{"formula": "GaAs (F-43m) with Te on 3.7% of the As sites (8.1×10²⁰ cm⁻³)", "case": "periodic array of neutral dopants, at the undoped r2SCAN lattice, no spin-orbit coupling", "xc": "LAK on r2SCAN geometries", "remark": "not checked against measurements; the sampled k-points may miss some valleys", "Fermi level above the conduction band edge (undoped host with as many electrons in jellium) [eV]": 0.617}